DFT results

HSE06 gives CdGa4Sb4S (R3m) a theoretical smallest direct gap of 0.764 eV. B1WC gives AgHg2InSe2S2 (P1) a theoretical smallest direct gap of 0.621 eV. r2SCAN gives Sr3In3Ge2NbO14 (P321) a theoretical smallest direct gap of 3.281 eV. HSE06 predicts that Zr6MoWN12 (Cm) (+1.5% uniaxial strain along [010]) has a theoretical smallest direct gap of 2.764 eV.